B2GP-PLYP-D3(BJ)//ωB97X-D3(BJ) run on gaseous MgH(vinyl), name: hydrido(vinyl)magnesium (remark: not checked against measurements) finished: vertical ionization energy = 9.21 eV, first adiabatic ionization energy = 8.53 eV, EA_ad = 0.15 eV, VDE (anion) = 0.66 eV